Calculated properties

According to HISS, N_2O≡Si dangling bond near the Si(001)/Si4O5N2 interface (1.9 Å into the amorphous Si4O5N2 from interface 1, total charge 0, reaction: Si-F + H2O → Si-OH + HF) (remark: one path at one site in one model; not checked against measurements) has an E_rel of the initial state (ref. charge-neutral passivated site alone and free H2O) of -0.31 eV, a relative energy of the transition structure (zero: neutral passivated defect alone + gaseous H2O) of 1.75 eV and a relative energy of the final state (zero = neutral passivated site alone + H2O gas) of -0.02 eV.